At the HSE06 hybrid DFT level, CsGaS₂-mC16 (C2/c, monoclinic) shows a high-frequency dielectric constant of 3.60, a RI of 1.90, a Δn of 0.217, a below-gap reflectance of 0.096 and a clamped-ion polarisability of 13.4 Å³ per formula unit. At the HSE06 hybrid DFT level, Ba2YScS5 (Cmc21) shows a high-frequency dielectric constant of 5.18, a RI of 2.28, a Δn of 0.096, a below-gap reflectance of 0.152 and a clamped-ion polarisability of 32.5 Å³ per formula unit. According to r²SCAN+U and HSE06, Mg₂FeO₄ (Cmmm, orthorhombic) has a high-frequency dielectric constant of 4.33, an ionic contribution to the dielectric constant of 4.61, a RI of 2.08, a Δn of 0.663, a below-gap reflectance of 0.123 and a clamped-ion polarisability of 8.95 Å³ per formula unit. According to HSE06 hybrid DFT, CuCo₄AlSe₈ (F-43m, cubic) has a high-frequency dielectric constant of 11.5, a RI of 3.39, a Δn of 0.000, a below-gap reflectance of 0.297 and a clamped-ion polarisability of 47.5 Å³ per formula unit. At the HSE06 hybrid DFT level, CuGa2O(SeO3)3 (Pmna) shows a high-frequency dielectric constant of 3.41, a RI of 1.85, a Δn of 0.120, a below-gap reflectance of 0.088 and a clamped-ion polarisability of 22.5 Å³ per formula unit. According to HSE06 hybrid DFT, Na₂ZrSe₃ (C2/m, monoclinic) has a high-frequency dielectric constant of 6.21, a RI of 2.49, a Δn of 0.389, a below-gap reflectance of 0.183 and a clamped-ion polarisability of 21.8 Å³ per formula unit. According to r2SCAN meta-GGA, ZrGe₂O₆ (P-31m, trigonal) has a high-frequency dielectric constant of 4.28, an ionic contribution to the dielectric constant of 16.3, a RI of 2.07, a Δn of 0.004, a below-gap reflectance of 0.121 and a clamped-ion polarisability of 11.7 Å³ per formula unit. According to HSE06 hybrid DFT, CaLaFeCrO6 (Pc) has a high-frequency dielectric constant of 5.71, a RI of 2.39, a Δn of 0.097, a below-gap reflectance of 0.168 and a clamped-ion polarisability of 16.6 Å³ per formula unit. According to HSE06 hybrid DFT, MnVO₄ (Imma, orthorhombic) has a high-frequency dielectric constant of 5.66, a RI of 2.38, a Δn of 0.583, a below-gap reflectance of 0.167 and a clamped-ion polarisability of 9.20 Å³ per formula unit. In experiments on Y2O3 (Ia-3), the electronic permittivity is 3.7 (from n squared) and the refractive index is 1.87 (at 5000 nm). At the r2SCAN meta-GGA level, Gd2S3-type Y₂O₃ (Pnma, orthorhombic) shows a high-frequency dielectric constant of 4.39, an ionic contribution to the dielectric constant of 20.2, a RI of 2.10, a Δn of 0.059, a below-gap reflectance of 0.125 and a clamped-ion polarisability of 8.11 Å³ per formula unit. According to r²SCAN and r²SCAN+rVV10, Ba₂SrTe₃ (Immm, orthorhombic) has a high-frequency dielectric constant of 5.39, an ionic contribution to the dielectric constant of 5.66, a RI of 2.32, a Δn of 0.004, a below-gap reflectance of 0.158 and a clamped-ion polarisability of 35.0 Å³ per formula unit. According to r²SCAN+U and HSE06, BaCrSi₄O₁₀ (P4/ncc, tetragonal) has a high-frequency dielectric constant of 2.57, an ionic contribution to the dielectric constant of 3.75, a RI of 1.60, a Δn of 0.009, a below-gap reflectance of 0.054 and a clamped-ion polarisability of 18.9 Å³ per formula unit.